We ran DFT (r2SCAN) on tetragonal Ba2Gd2O5 [P4mm, #99] and found that its average Bader charge of Ba is 1.53 e, its average Bader charge of Gd is 2.03 e and its average Bader charge of O is -1.43 e. We ran DFT (r2SCAN) on monoclinic Co2Ni2Pt [C2/m, #12] and found that its average Bader charge of Co is 0.32 e, its average Bader charge of Ni is 0.08 e and its average Bader charge of Pt is -0.81 e. When orthorhombic Ti6Fe5Ga [Immm, #71] is calculated with DFT (r2SCAN), the average Bader charge of Ti is 1.20 e, the average Bader charge of Fe is -1.21 e and the average Bader charge of Ga is -1.15 e. When RbHo(SeO4)2 [P-3] is calculated with DFT (r2SCAN), the average Bader charge of Rb is 0.91 e, the average Bader charge of Ho is 2.33 e, the average Bader charge of Se is 3.03 e and the average Bader charge of O is -1.16 e. When tetragonal La2Ir4GaSb3 [P-4m2, #115] is calculated with DFT (r2SCAN), the average Bader charge of La is 1.61 e, the average Bader charge of Ir is -1.16 e, the average Bader charge of Ga is 0.44 e and the average Bader charge of Sb is 0.32 e. We ran DFT (r2SCAN) on monoclinic Gd2AlGe2 [C2/c, #15] and found that its average Bader charge of Gd is 1.36 e, its average Bader charge of Al is 0.62 e and its average Bader charge of Ge is -1.68 e. When tetragonal HfTi2Si2 [P4/mbm, #127] is calculated with DFT (r2SCAN), the average Bader charge of Hf is 0.86 e, the average Bader charge of Ti is 1.15 e and the average Bader charge of Si is -1.58 e. We ran DFT (r2SCAN) on hexagonal Y3Rh2PtZn3 [P-62m, #189] and found that its average Bader charge of Y is 1.67 e, its average Bader charge of Rh is -1.67 e, its average Bader charge of Pt is -1.55 e and its average Bader charge of Zn is -0.04 e. We ran DFT (r2SCAN) on orthorhombic La3IrAg [Pnma, #62] and found that its average Bader charge of La is 1.19 e, its average Bader charge of Ir is -2.10 e and its average Bader charge of Ag is -1.46 e. When orthorhombic Ca5GeBi2 [Pnma, #62] is calculated with r2SCAN+rVV10, the average Bader charge of Ca is 1.35 e, the average Bader charge of Ge is -2.55 e and the average Bader charge of Bi is -2.10 e. We ran r2SCAN+rVV10 on trigonal AgCu2Se2 [P-3m1, #164] and found that its average Bader charge of Ag is 0.25 e, its average Bader charge of Cu is 0.39 e and its average Bader charge of Se is -0.51 e. We ran DFT (r2SCAN) on hexagonal Ti6GaSb2 [P-62m, #189] and found that its average Bader charge of Ti is 0.99 e, its average Bader charge of Ga is -2.15 e and its average Bader charge of Sb is -1.89 e. When monoclinic K2PbHfTe4 [P2/m, #10] is calculated with r2SCAN+rVV10, the average Bader charge of K is 0.79 e, the average Bader charge of Pb is 0.77 e, the average Bader charge of Hf is 1.89 e and the average Bader charge of Te is -1.06 e. When monoclinic PrErS3 [P21/m, #11] is calculated with DFT (r2SCAN), the average Bader charge of Pr is 1.98 e, the average Bader charge of Er is 1.97 e and the average Bader charge of S is -1.32 e. When orthorhombic Zr3Mn2Ga6 [Pmmn, #59] is calculated with DFT (r2SCAN), the average Bader charge of Zr is 1.34 e, the average Bader charge of Mn is 0.17 e and the average Bader charge of Ga is -0.72 e. We ran DFT (r2SCAN) on FeCo14Ga [Cmmm] and found that its average Bader charge of Fe is 0.28 e, its average Bader charge of Co is -0.03 e and its average Bader charge of Ga is 0.20 e. When monoclinic LaSnTe3 [C2/m, #12] is calculated with r2SCAN+rVV10, the average Bader charge of La is 1.71 e, the average Bader charge of Sn is 0.68 e and the average Bader charge of Te is -0.80 e. We ran r2SCAN+rVV10 on NaBaP [P-62m] and found that its average Bader charge of Na is 0.78 e, its average Bader charge of Ba is 1.24 e and its average Bader charge of P is -2.02 e. When tetragonal ScHf4Zr4 [I4/mmm, #139] is calculated with DFT (r2SCAN), the average Bader charge of Sc is 1.18 e, the average Bader charge of Hf is -0.27 e and the average Bader charge of Zr is 0.03 e. We ran DFT (r2SCAN) on rhombohedral RbBa2Mg2F9 [R3m, #160] and found that its average Bader charge of Rb is 0.90 e, its average Bader charge of Ba is 1.73 e, its average Bader charge of Mg is 1.79 e and its average Bader charge of F is -0.88 e. We ran DFT (r2SCAN) on tetragonal ordered La3Ga0.5Al0.5 [I4/mmm, #139] and found that its average Bader charge of La is 0.46 e, its average Bader charge of Ga is -1.42 e and its average Bader charge of Al is -1.36 e. We ran DFT (r2SCAN) on rhombohedral Zr [R-3m, #166] and found that its average Bader charge of Zr is 0.02 e. When trigonal Ra3P2S8 [P-3m1, #164] is calculated with r2SCAN+rVV10, the average Bader charge of Ra is 1.57 e, the average Bader charge of P is 1.69 e and the average Bader charge of S is -1.01 e. We ran r2SCAN+U on Han purple (BaCuSi2O6) [I41/acd, #142] and found that its average Bader charge of Ba is 1.70 e, its average Bader charge of Cu is 1.19 e, its average Bader charge of Si is 3.32 e and its average Bader charge of O is -1.59 e.